Computed values

Within r2SCAN, a (1 0 0) slab of half-Heusler BiNiY (terminated by a half-occupied layer of Ni over YBi) is found to have an average surface stress (f_xx + f_yy)/2 (positive in tension) of 0.0 N/m.
Within r2SCAN, a (1 0 0) slab of Y4CON2 (space group I4/mmm) (terminated by Y4CON2 over Y4CON2) is found to have an average surface stress (f_xx + f_yy)/2 (positive in tension) of 2.5 N/m.
Within r2SCAN, the (001) surface of SrNi2Sb2 (space group I4/mmm) (ending in half a plane of Sr over Sb) is found to have an average surface stress (f_xx + f_yy)/2 (positive in tension) of 0.9 N/m.
Within r2SCAN, a (0 0 1) slab of Hg2Rb (space group Imma) (terminated by 2 Hg over Rb) is found to have an average surface stress (f_xx + f_yy)/2 (positive in tension) of 0.0 N/m.
Within r2SCAN, a (0 1 0) slab of Mn2Sc (space group Cmcm) (terminated by Mn over 2 Sc) is found to have an average surface stress (f_xx + f_yy)/2 (positive in tension) of 0.5 N/m.
Within r2SCAN, a (1 0 1) slab of NiHfGe (space group Pnma) (terminated by Ge over Hf) is found to have an average surface stress (f_xx + f_yy)/2 (positive in tension) of 1.6 N/m.
A (10-10) slab of PdSrP (space group P63/mmc) (terminated by a half-occupied layer of Sr over PdP) was studied in r2SCAN, where its average surface stress (f_xx + f_yy)/2 (positive in tension) equals -0.1 N/m.
A (1 0 0) slab of NdPS (space group Pnma) (terminated by P over NdS) was studied in r2SCAN (remark: 4f levels left out), where its average surface stress (f_xx + f_yy)/2 (positive in tension) equals 0.5 N/m.
A (1 0 0) slab of InSr3P3 (space group Pnma) (terminated by P over Sr) was studied in r2SCAN+rVV10, where its average surface stress (f_xx + f_yy)/2 (positive in tension) equals 0.7 N/m.
A (1 0 0) slab of Mg3BN3 (space group P4/mmm) (terminated by a half-occupied layer of Mg2N over MgBN2) was studied in r2SCAN, where its average surface stress (f_xx + f_yy)/2 (positive in tension) equals -0.4 N/m.
The (111) surface of TbB6 (space group Pm-3m) (ending in 3 B over Tb) was studied in r2SCAN, where its average surface stress (f_xx + f_yy)/2 (positive in tension) equals 0.8 N/m.
Within r2SCAN, a (0 0 1) slab of wolframite-type VInO4 (space group P2/c) (terminated by O over O) is found to have an average surface stress (f_xx + f_yy)/2 (positive in tension) of 1.4 N/m.
A (1 0 0) slab of vacancy-ordered double perovskite PdRb2I6 (terminated by a half-occupied layer of Rb over I) was studied in r2SCAN+rVV10, where its average surface stress (f_xx + f_yy)/2 (positive in tension) equals 0.1 N/m.
A (10-11) slab of YbRbS2 (space group R-3m) (terminated by a half-occupied layer of S over a half-occupied layer of Yb, a half-occupied layer of S and Rb) was studied in r2SCAN+rVV10, where its average surface stress (f_xx + f_yy)/2 (positive in tension) equals 0.6 N/m.
A (1 0 0) slab of ZnNiSb (space group F-43m) (terminated by a half-occupied layer of Ni over ZnSb) was studied in r2SCAN, where its average surface stress (f_xx + f_yy)/2 (positive in tension) equals 0.5 N/m.
Within r2SCAN+rVV10, a (0 0 1) slab of ZnBa2AsN (space group P21/m) (terminated by Ba over As) is found to have an average surface stress (f_xx + f_yy)/2 (positive in tension) of 0.5 N/m.
The (112) surface of Tb3Pd7P4 (space group C2/m) (ending in PdP over P) was studied in r2SCAN, where its average surface stress (f_xx + f_yy)/2 (positive in tension) equals 1.5 N/m.
Within r2SCAN, the (0001) surface of ScCo3B2 (space group P6/mmm) (ending in half a plane of ScB2 over 3 Co) is found to have an average surface stress (f_xx + f_yy)/2 (positive in tension) of 0.0 N/m.
The (10-10) surface of Ti2Sn (space group P63/mmc) (ending in half a plane of Ti over TiSn) was studied in r2SCAN, where its average surface stress (f_xx + f_yy)/2 (positive in tension) equals 0.3 N/m.
Within r2SCAN, the (100) surface of YIr2Si2 (space group P4/nmm) (ending in YIr2Si2 over YIr2Si2) is found to have an average surface stress (f_xx + f_yy)/2 (positive in tension) of 2.4 N/m.
Within r2SCAN, a (1 1 0) slab of Ti4N3 (space group Cmmm) (terminated by a half-occupied layer of N over 2 Ti) is found to have an average surface stress (f_xx + f_yy)/2 (positive in tension) of 1.3 N/m.
Within r2SCAN, a (1 0 0) slab of IrScGe (space group Pnma) (terminated by Sc over Ir) is found to have an average surface stress (f_xx + f_yy)/2 (positive in tension) of 0.1 N/m.
A (1 1 0) slab of Ga3Ni5 (space group Cmmm) (terminated by a half-occupied layer of NiGa over Ni) was studied in r2SCAN, where its average surface stress (f_xx + f_yy)/2 (positive in tension) equals 3.1 N/m.
A (0 1 1) slab of Ir2Mg5La (space group Immm) (terminated by a half-occupied layer of Mg over Ir) was studied in r2SCAN, where its average surface stress (f_xx + f_yy)/2 (positive in tension) equals 1.8 N/m.